- Cu2SrGeP (I4mm, No. 107), constrained to the SrPd2GeP lattice: GGA-PBEsol ρ(300 K) 26 micro-ohm cm